DFT results

[r2SCAN] melt-quenched amorphous InGaZnO4 (quench rate 3 K/ps), Ga atom (with a share of the trapped electrons; neighbours O at 1.87, 1.89 and 1.93 Å; nearest metal In at 2.67 Å; 3.57 Å from the defect) at interstitial H (charge -1; as a hydroxyl; nearest metals Ga at 2.4 Å, In at 2.5 Å, Zn at 2.6 Å, In at 2.6 Å and Ga at 3.5 Å) (remark: a learned potential made the glass; metals trap two of the electrons, and in HSE06 such forms are almost never as stable as charge +1; includes a lasting rearrangement of the glass): change in s-orbital occupation in the atomic sphere relative to the same atom in the defect-free structure = 0.09